Crystal; Symmetry; System; Theory; Remark; Result
Ru2P; Pnma; -0.5% biaxial strain in the (001) plane; r2SCAN meta-GGA; -; density of states within about 0.4 eV of the Fermi energy 0.820 states/eV per atom
ordered Hf0.5Ti0.5S2; -; sheet, on the lattice of HfTiSe4; optB88-vdW; -; calculated band gap 0.75 eV
TiCu; P4/mmm; -; DFT (PBE); -; net spin moment 0.46 μB/atom
Mn2FeCo; Immm; -; DFT (PBEsol); doubtful; net spin moment 1.61 μB/atom